DFT results

r2SCAN+rVV10 on rescaled r2SCAN geometries gives sulfur in an interstitial position (S_i) in TaN (tantalum nitride) (space group P-6m2) (S kicks out one N and occupies its site, S2 partial pressure of 1 bar, neglecting compound formation) (remark: not checked against measurements; the small cell strains the interstitial, raising its energy) a log10 of the solubility in S atoms per host atom (100 °C) of -87.3, a log10 of the solubility in S atoms per host atom (400 °C) of -50.6 and a log10 of the solubility in S atoms per host atom (800 °C) of -33.6.
RPBE on rescaled r2SCAN geometries predicts that sulfur in an interstitial position (S_i) in PtAl2 (platinum dialuminide) (space group Fm-3m) (S kicks out one Pt and occupies its site, S2 partial pressure of 1 bar, neglecting compound formation) (remark: not checked against measurements; the lowest interstitial has a host atom off its site, which may take a high barrier to reach; in the undisturbed crystal it would dissolve less, bind to vacancies much more strongly and perhaps move faster) has a log10 of the solubility in S atoms per host atom (800 °C) of -2.4.